Simulation summary

amorphous HfO₂ film surface with an areal OH density of 6.7/nm², MoCl5 adsorbed on a full inhibitor layer of (dimethylamino)trimethylsilane (bound by SiMe3(NMe2) + H* → SiC3H9* + C2H7N; 2.5 per nm²), 1.19 nm² surface unit cell by optB88-vdW//r²SCAN+rVV10 (remark: not checked against measurements; one patch of a glass that a learned potential made) => molecular adsorption energy (negative if bound) -0.92 eV
gaseous HfCp(NMe2)2, name: (cyclopentadienyl)bis(dimethylamido)hafnium by binary-encounter-Bethe (BEB) theory on Hartree-Fock orbitals with an ωB97M-V threshold (remark: not checked against measurements; Hartree-Fock's electronic state may differ from DFT's) => peak total electron-impact ionization cross section 31.3 Å², electron energy at the peak of the ionization cross section 72 eV